Simulation summary

formula  space group  system  theory  remark  result
otherwise H-covered Si(001)-2×1, calculated in a cell of four dimers  -  reaction Cl* + H* → HCl(g) (recombinative desorption) at neighbouring atoms of two dimers in one row (Si-Cl and Si-H), 1.18 nm² cell  HSE06-D3(BJ)//r2SCAN+rVV10 with a ωB97M-V cluster correction  r2SCAN+rVV10 missed its lab check on barriers; a lower path may exist; the saddle may be that of another motion  activation barrier 3.19 eV; reverse barrier (from the adsorbed products) 0.02 eV
amorphous Ga-Zn-O with Ga:Zn = 1:1  -  O vacancy (charge +1; the missing O was bonded to 2 Ga and 2 Zn; nearest metals Zn at 1.9 Å, Ga at 2.0 Å, Ga at 2.5 Å, Zn at 2.6 Å and Zn at 3.1 Å)  LAK on r2SCAN geometries  not checked against measurements; a learned potential made the glass; this form is never the stable one in HSE06  standard deviation of the whole ESR pattern from In, Ga and H hyperfine splittings 32.1 mT; standard deviation of the whole ESR pattern from In, Ga and H hyperfine splittings (without the nucleus that adds most) 3.5 mT; participation ratio of the spin (as a share of a cell of about 160 atoms) 0.055
Co(CO)2(NO)⁻ formation through loss of neutral N2 in DEA to gaseous Co(CO)2(NO)(N2)  -  -  PBE0-D3(BJ)//ωB97X-D3(BJ)  not checked against measurements  thermochemical threshold energy at 0 K -1.19 eV
bare Mo(110)  -  one impact of a neutral 5 eV H atom, incident along the normal, aimed at a point 0.1 Å from the highest Mo atom, on a line that passes 0.10 Å from Mo at the top and 1.47 Å from Mo 2.1 Å below the top, slab at 0 K  r2SCAN molecular dynamics  not checked against measurements; one trajectory, not a mean; leaves out the loss to the electrons, which may be larger  exit angle of the reflected H (from the normal) 13 degrees; scattering angle of the reflected H (from its incident direction) 167 degrees
SnF4 (001) surface  -  reaction SnCl2* + F* + HCl(g) → SnCl3* + HF(g) at a top Sn atom (originally bonded to 6 F), 1.65 nm² cell  HSE06-D3(BJ)//r2SCAN+rVV10  not checked against measurements; a state may be metastable  reaction energy of the ligand's uptake 0.31 eV
gaseous CHF2CF2⁻  -  singlet, anion of: 1,1,2,2-tetrafluoroethyl radical  ωB97X-D3(BJ)  -  least positive Hirshfeld charge on one F atom -0.22 e; most positive Hirshfeld charge on one F atom -0.15 e; Hirshfeld charge on the C atom that bears no H -0.29 e; Hirshfeld charge on the CH group 0.02 e
gas-phase reaction CoCp(CO)2 + Si(CH3)(OSiH3)3 → Co(CH3)(CO)2 + Si(OSiH3)3(cyclo[CHCHCHCHCH])  -  second reactant: a molecular model of a methyl; surface modeled: a low-k organosilicate  r2SCAN-D4//ωB97X-D3(BJ)  not checked against measurements  transition-state enthalpy at 298 K (relative to the separated reactants, singlet path, step 1 of 2) 209.3 kJ/mol
TiN  Fm-3m  dissolved Mn, rich limits set by the pure elements or spontaneous vacancies, ignoring other compounds  RPBE on r2SCAN geometries  not checked against measurements  equilibrium activation energy of diffusion as an interstitial, from its most stable site (Ti-rich) 5.12 eV; equilibrium activation energy of diffusion as an interstitial, from its most stable site (N-rich) 6.88 eV
H at a subsurface interstitial site of Al-terminated θ-CuAl2(001)  -  the most weakly bound atom of an adsorbed layer of 9.6 H atoms/nm² (7 per cell), with the others left on the surface, most stable site up to 2.15 Å deep  rev-vdW-DF2  -  vibrational frequency of H in the fixed host (lowest of three modes) 569 cm⁻¹; vibrational frequency of H in the fixed host (middle of three modes) 898 cm⁻¹; vibrational frequency of H in the fixed host (highest of three modes) 1630 cm⁻¹
gas-phase reaction MgCp(NEt2) → MgCp + NEt2  -  -  a collision-limit estimate on r2SCAN-D4//PBE0-D3(BJ)  not checked against measurements  log10 of an upper bound on the high-pressure rate constant in s⁻¹ (200 °C) -11.3; log10 of an upper bound on the high-pressure rate constant in s⁻¹ (300 °C) -6.1; log10 of an upper bound on the high-pressure rate constant in s⁻¹ (400 °C) -2.4
wurtzite AlN with 8.33% Sc on the cation sublattice  -  stress-free, one quasi-random Al44Sc4N48 cell, lowest unconstrained path found for polarization reversal in 48 formula units  HSE06 on r2SCAN+rVV10 geometries  not checked against measurements  switching barrier 79.9 meV per formula unit
cyclo[C(C(C)(CH2))CHCHCCHCH]* → cyclo[C(C(C)(CH))CHCHCCHCH]* + H* on Ru(10-11)  -  -  rev-vdW-DF2  -  C-H distance in the transition state (breaking bond) 1.58 Å; magnitude of the transition state's imaginary frequency (rigid slab) 927 cm-1; net Bader charge on the adsorbate in the transition state -1.43 e; zero-point correction to the forward barrier -0.14 eV
wurtzite AlN with 8.33% Y on the cation sublattice  -  (0001) film at +2% biaxial strain, one quasi-random Al44Y4N48 cell, single domain  PBEsol  not checked against measurements  elastic constant C11 308 GPa; elastic constant C12 115 GPa; elastic constant C13 110 GPa; elastic constant C33 255 GPa; elastic constant C44 109 GPa
homogeneous gas reaction in which IrF6 and AlI3 swap ligands to yield IrF5I and AlFI2  -  -  PBE0-D3(BJ)//ωB97X-D3(BJ)  not checked against measurements; strong spin-orbit coupling is left out  reaction enthalpy at 298 K -97.9 kJ/mol
the gas-phase reaction CrO2(OEt)2 → CrO2(OEt) + OEt  -  -  ωB97M(2)//PBE0-D3(BJ)  not checked against measurements  bond dissociation enthalpy at 298 K 349.8 kJ/mol
amorphous InGaZnO4 of low density (4.75 g/cm³)  -  Zn atom (neighbours O at 1.90, 1.94, 2.03 and 2.04 Å; nearest metal In at 2.87 Å; 4.36 Å from the defect) at an O vacancy holding two H (charge +1; as two H on metals; the missing O was bonded to 2 In and 1 Ga; nearest metals Ga at 1.7 Å, In at 2.0 Å, In at 2.4 Å, Ga at 3.3 Å and Zn at 3.9 Å)  HSE06 on r2SCAN geometries  a learned potential made the glass; the structure isn't a minimum in HSE06; the isotropic part lacks core polarization; this form is never the stable one in HSE06  isotropic ⁶⁷Zn hyperfine coupling 9.8 MHz; principal ⁶⁷Zn hyperfine value (smallest in size) 8.9 MHz; principal ⁶⁷Zn hyperfine value (middle in size) 9.0 MHz; principal ⁶⁷Zn hyperfine value (largest in size) 11.4 MHz
free-standing (001) slab of polar orthorhombic (Pca21) Hf0.5Zr0.5O2 with 6 cation layers  -  polar axis c, Hf and Zr in alternate planes, with 1 × (O replaced by 2 Cl) on each face per 26 Å² cell, faces named by its polarization as cut  r2SCAN+rVV10  not checked against measurements; the film left that phase as it relaxed, and what it became depends on the search  mean cation Bader charge in cation layer 1 (counted from the polarization's positive face) 2.55 e; mean cation Bader charge in cation layer 2 (counted from the polarization's positive face) 2.66 e; mean cation Bader charge in cation layer 3 (counted from the polarization's positive face) 2.66 e; mean cation Bader charge in cation layer 4 (counted from the polarization's positive face) 2.66 e; mean cation Bader charge in cation layer 5 (counted from the polarization's positive face) 2.66 e; mean cation Bader charge in cation layer 6 (counted from the polarization's positive face) 2.56 e
bare tetragonal W2N(001), of the β-Mo2N type  -  surface W atom (bonded to 3 N; 0.3 Å below the surface's top heavy atom; one of 8 alike)  PBEsol ΔSCF on r2SCAN+rVV10 geometries  its lab check passed, but had no case like this; the surface is metastable, as it has a lower form  core-level W 4f7/2 binding-energy shift (relative to the substrate's own line) -0.05 eV
2H-aluminium nitride  -  Co(Al), charge -1, 3 unpaired electrons, no free-carrier scattering, 1e20 defects/cm³, 300 K, relaxation-time approximation  HSE06 (partly with r2SCAN force constants) + T-matrix and Boltzmann transport  the same calculation in r2SCAN missed its lab check on dopants that give free carriers; the defect's scattering is probably a little low; leaves out scattering by the defect's spin or reorientation  phonon frequency (below which 50% of the heat is carried) 3.3 THz; phonon mean free path (below which 50% of the heat is carried) 480 nm
Ni11Hf9  I4/m  r2SCAN structure  PBEsol + Boltzmann transport with a constant mean free path  the same calculation in r2SCAN missed its lab check  ordinary weak-field Hall coefficient at 295 K (negative if electron-like) (field along a) 1.96 ×10⁻¹⁰ m³/C; ordinary weak-field Hall coefficient at 295 K (negative if electron-like) (field along c) 7.31 ×10⁻¹⁰ m³/C; ordinary weak-field Hall coefficient at 295 K (negative if electron-like) (averaged over directions) 3.74 ×10⁻¹⁰ m³/C
amorphous phase of In-Ga-Zn-O with 2:1:1 cation stoichiometry  -  O atom (bonded to 3 In; 3.33 Å from the defect) at an O vacancy (charge +2; the missing O was bonded to 2 In and 1 Zn; nearest metals In at 2.5 Å, In at 2.5 Å, Zn at 2.6 Å, Ga at 2.7 Å and Ga at 3.4 Å)  r2SCAN  such values missed their lab check; a learned potential made the glass  quadrupole coupling C_Q of ¹⁷O 5.70 MHz; field-gradient asymmetry η 0.34
surface decomposition of TiHF3* to TiF3* + H* on the Al termination of Al3Ti(110)  -  -  harmonic transition-state theory on RPBE//rev-vdW-DF2  -  log10 of the forward rate constant in s⁻¹ (200 °C) 5.3; log10 of the forward rate constant in s⁻¹ (300 °C) 6.8; log10 of the forward rate constant in s⁻¹ (400 °C) 7.8; log10 of the backward rate constant in s⁻¹ (300 °C, per site at unit coverages) 10.9
gas-phase reaction HiPr-amd → CH3CH(CH3)NC(CH3)NC(CH3)CH3 + H2  -  HiPr-amd: N,N'-diisopropylacetamidine  CCSD(T)//PBE0-D3(BJ)  the same calculation in ωB97M-V missed its lab check on main-group barriers  activation enthalpy at 298 K (one step) 226.7 kJ/mol
dissociation of adsorbed CH2NH2 into CHNH2* and H* on Si-terminated t-MoSi2(112) (tetragonal)  -  -  optB88-vdW//rev-vdW-DF2  the same calculation in rev-vdW-DF2 missed its lab check  activation barrier from the adsorbed reactant 1.50 eV
amorphous phase of In-Ga-Zn-O with 5:1:6 cation stoichiometry  -  Zn atom (bonded to 3 O and 1 H; to 4 O without the defect; 1.72 Å from the defect) at an O vacancy holding one H (charge -1; as H on metal; the missing O was bonded to 1 In, 1 Ga and 1 Zn; nearest metals In at 1.7 Å, In at 2.0 Å, In at 2.3 Å, Zn at 2.3 Å and Zn at 3.7 Å)  r2SCAN  such values missed their lab check; a learned potential made the glass; the structure isn't a minimum in HSE06; metals trap two of the electrons, and in HSE06 such forms are almost never as stable as charge +1  quadrupole coupling C_Q of ⁶⁷Zn 33.5 MHz; field-gradient asymmetry η 0.24
wurtzite AlN with Sc on 41.7% of the cation sites, with the dopants filling whole columns along c  -  stress-free, Al28Sc20N48 cell, single domain  r2SCAN  -  elastic constant C11 301 GPa; elastic constant C12 153 GPa; elastic constant C13 132 GPa; elastic constant C33 187 GPa; elastic constant C44 106 GPa
gas-phase reaction SiH3(NEt2) + HF → SiH3F + HNEt2  -  -  transition-state theory on r2SCAN-D4//PBE0-D3(BJ)  not checked against measurements; the barrier from the reactants' complex may be much higher  log10 of the rate per molecule in s⁻¹ under 100 Pa of the co-reactant (200 °C) 2.3; log10 of the rate per molecule in s⁻¹ under 100 Pa of the co-reactant (300 °C) 2.2; log10 of the rate per molecule in s⁻¹ under 100 Pa of the co-reactant (400 °C) 2.2
wurtzite-type AlN containing Zr at 18.8% of cation sites and charge-balancing cation vacancies at 6.25% of cation sites  -  stress-free, one quasi-random Al36Zr9N48 cell, uniform polarization reversal through the layered hexagonal structure  r2SCAN+rVV10  this method missed its lab check; real films switch at far lower fields  intrinsic coercive field from the path's steepest slope (forward) 17.4 MV/cm; intrinsic coercive field from the path's steepest slope (backward) 16.5 MV/cm
HNMe2 adsorbed on hydroxylated anatase TiO2(001), with 4.7 terminal OH per nm²  -  coverage 0.78 per nm², intact  r2SCAN+rVV10  not checked against measurements; the real surface's reconstruction is left out; at best metastable, as a reacted form is lower in r2SCAN+rVV10  adsorption energy (negative if bound) -1.17 eV
calcium- and silicon-codoped wurtzite GaN, with 4.17% and 4.17% of cation sites occupied, respectively  -  stress-free, one quasi-random Ga44Ca2Si2N48 cell, single domain  PBEsol  not checked against measurements  piezoelectric constant e33 0.78 C/m²; piezoelectric constant e31 -0.42 C/m²; piezoelectric constant e15 -0.31 C/m²; piezoelectric constant e31,f of a clamped film -0.64 C/m²
polar orthorhombic (Pca21) HfO2 with Al on 6.25% of the cation sites and compensating vacancies on 1.56% of the O sites, with the dopants filling adjacent cation planes in turn, normal to the polar phase's c axis  -  stress-free, Hf30Al2O63 cell, uniform polarization reversal with oxygen crossing the cation planes, through Pbcm  r2SCAN+rVV10  -  volume per cation site (at the transition state) 32.11 Å³; computed band gap (at the transition state) 4.48 eV
clean Ir(111)  -  F atom (bonded to Ir of the surface; one of 2 alike) of the adsorbed product of the step WF5* → WF4* + F* (earlier: WF6 dissociates at its bond to F), coverage 0.98 per nm²  RPBE ΔSCF on r2SCAN+rVV10 geometries  not checked against measurements; the product may have lower forms  core-level F 1s binding-energy shift (relative to F bonded to W in gaseous WF6, after adding the adsorbate-free surface's work function) -5.96 eV